BaPd5 in P6/mmm by r2SCAN => room-temperature resistivity 27.0 μΩ·cm
HfNi₂Sb in P6₃/mmc by PBEsol + SOC => room-temperature resistivity 48.0 μΩ·cm
CsCl-type ZnY by r2SCAN => room-temperature resistivity 39.0 μΩ·cm; vs observed: resistivity 30 μΩ cm (β' (ordered beta-brass type), single crystal, 298 K, approximate value)
Ag₇Pt in Fm3̄m by r2SCAN => room-temperature resistivity 2.6 μΩ·cm
Au₂Sr in Imma by PBEsol + SOC => room-temperature resistivity 14.0 μΩ·cm
Zr₂NaAsTe₂ in R3̄m by PBEsol + SOC => room-temperature resistivity 83.0 μΩ·cm
Ga₃Pt₂RuSc₃ in P6̄2m by PBEsol + SOC => room-temperature resistivity 73.0 μΩ·cm
Al₂PrSi₂ in P3̄m1 by r2SCAN => room-temperature resistivity 18.0 μΩ·cm